DFT results

| Formula | Symmetry | Case | Functional | Remark | Result |
|---|---|---|---|---|---|
| AuCu4Al5 | Cm, monoclinic | (010) surface plane, slab thickness = 6.2 Å | DFT (r2SCAN) | doubtful | D(E) averaged from about 0.2 eV below to about 0.2 eV above EF 0.379 states/eV per atom |
| PdPtTe2 | P21/m, monoclinic | - | DFT-PBEsol | - | D(E) averaged from about 0.2 eV below to about 0.2 eV above EF 0.517 states/eV per atom |
| orthorhombic SrCuO2 | - | (001) surface plane, slab thickness = 6.0 Å | DFT-PBE | - | D(E) averaged from about 0.2 eV below to about 0.2 eV above EF 0.724 states/eV per atom |
| GdSb | Fm-3m | (001) surface, 9.2 Å film | DFT (LDA) | doubtful | D(E) averaged from about 0.2 eV below to about 0.2 eV above EF 0.248 states/eV per atom; electron spin polarization in an energy window around EF -25.96 % |
| rock-salt LuBi | Fm-3m, cubic | (001) surface plane, slab thickness = 6.1 Å | DFT (r2SCAN) | doubtful | D(E) averaged from about 0.2 eV below to about 0.2 eV above EF 0.056 states/eV per atom |
| AlCu | - | film, in (100) orientation,, thickness ≈ 11 Å, In substituted for the outermost Al | DFT (r2SCAN) | - | D(E) averaged from about 0.2 eV below to about 0.2 eV above EF 0.307 states/eV per atom |
| TiTaGe2Si2 | C2, monoclinic | (100) surface plane, slab thickness = 4.3 Å | DFT-PBEsol | - | D(E) averaged from about 0.2 eV below to about 0.2 eV above EF 0.442 states/eV per atom |
| RuNi | - | film, in (101) orientation,, ≈8-Å-thick layer, film plane {111} in the underlying cubic frame, outermost Ni exchanged for Al | LDA (VWN) | - | D(E) averaged from about 0.2 eV below to about 0.2 eV above EF 1.227 states/eV per atom |